{"formula": "Na2BeSiO4", "sg": "P2_1/c", "xc": "DFT (r2SCAN)", "per-atom electron population of the occupied Si(3p) states": 0.9, "Si 3p-band center vs. VBM (occupied states) [eV]": -3.67, "per-atom electron population of the occupied O(2p) states": 5.2, "O 2p-band center vs. VBM (occupied states) [eV]": -2.12}
{"formula": "Ti2Ta3Al3", "sg": "Pmmm", "xc": "DFT (r2SCAN)", "R at λ = 450 nm [%]": 50, "R at λ = 550 nm [%]": 54, "R at λ = 633 nm [%]": 57, "R at λ = 650 nm [%]": 58}
{"formula": "Cs2CuPuI6", "sg": "C2/m", "xc": "r2SCAN+rVV10", "atomic volume [Å3/atom]": 42.0}
{"formula": "Zr2IrPt3Si4", "sg": "P-4m2", "xc": "DFT (r2SCAN)", "principal component of the electric field gradient at the zirconium site [×10²¹ V/m²]": 4.05, "asymmetry parameter of the electric field gradient at Zr": 0.12, "absolute value of the nuclear quadrupole coupling constant of zirconium [MHz]": 17.2, "highest ν_NQR(Zr) [MHz]": 5.16}